C4H4ClNOS [P21/c]
functional: r²SCAN+rVV10
magnitude of the N quadrupole coupling constant: 4.85 MHz
maximum nitrogen nuclear quadrupole resonance (NQR) frequency: 4.15 MHz
electric field gradient (EFG) V$_{zz}$ at sulfur nuclei: 24.9 ×10²¹ V/m²
asymmetry parameter η of the S EFG tensor: 1
magnitude of the S quadrupole coupling constant: 41.8 MHz
maximum sulfur nuclear quadrupole resonance (NQR) frequency: 24.1 MHz

rhombohedral PdCo$_2$NiTe$_6$ [R3, rhombohedral]
functional: r2SCAN
magnitude of the Pd quadrupole coupling constant: 15.7 MHz
maximum palladium nuclear quadrupole resonance (NQR) frequency: 4.70 MHz

triclinic BeBaP$_2$O$_7$ [P-1, triclinic]
functional: r2SCAN
magnitude of the Be quadrupole coupling constant: 0.188 MHz
maximum beryllium nuclear quadrupole resonance (NQR) frequency: 0.108 MHz

LaSc [P4/mmm]
functional: r2SCAN
magnitude of the Sc quadrupole coupling constant: 7.89 MHz
maximum scandium nuclear quadrupole resonance (NQR) frequency: 1.69 MHz

hexagonal Co$_2$La$_2$Te [P6$_3$/mmc, hexagonal]
functional: r2SCAN
magnitude of the Co quadrupole coupling constant: 27.5 MHz
maximum cobalt nuclear quadrupole resonance (NQR) frequency: 5.90 MHz
electric field gradient (EFG) V$_{zz}$ at tellurium nuclei: 7.32 ×10²¹ V/m²
asymmetry parameter η of the Te EFG tensor: 0.00

tetragonal Al$_2$Pt$_9$Sc [P4/mmm, tetragonal]
functional: r2SCAN
magnitude of the Al quadrupole coupling constant: 0.262 MHz
maximum aluminum nuclear quadrupole resonance (NQR) frequency: 0.079 MHz

La5Ge3S [P63/mcm]
functional: r2SCAN
magnitude of the S quadrupole coupling constant: 0.759 MHz
maximum sulfur nuclear quadrupole resonance (NQR) frequency: 0.379 MHz

Y$_{6}$MnSb$_{2}$ [P$\bar{6}$2m, no. 189]
functional: r²SCAN+rVV10
magnitude of the Sb quadrupole coupling constant: 12.7 MHz
maximum antimony nuclear quadrupole resonance (NQR) frequency: 3.80 MHz

BaCuPaS4 [P21/m]
functional: r2SCAN
magnitude of the Cu quadrupole coupling constant: 5.94 MHz
maximum copper nuclear quadrupole resonance (NQR) frequency: 2.97 MHz
electric field gradient (EFG) V$_{zz}$ at protactinium nuclei: 43.0 ×10²¹ V/m²
asymmetry parameter η of the Pa EFG tensor: 0.79

hexagonal In$_3$AuPt$_2$Sc$_3$ [P-62m, hexagonal]
functional: r2SCAN
magnitude of the In quadrupole coupling constant: 223 MHz
maximum indium nuclear quadrupole resonance (NQR) frequency: 35.2 MHz

orthorhombic Ti$_2$AmLiO$_6$ [Pmc2$_1$, orthorhombic]
functional: r2SCAN
magnitude of the Ti quadrupole coupling constant: 14.8 MHz
maximum titanium nuclear quadrupole resonance (NQR) frequency: 3.08 MHz

Cu2InCl6 [C2/c]
functional: r²SCAN+U+rVV10
magnitude of the In quadrupole coupling constant: 15.6 MHz
maximum indium nuclear quadrupole resonance (NQR) frequency: 2.60 MHz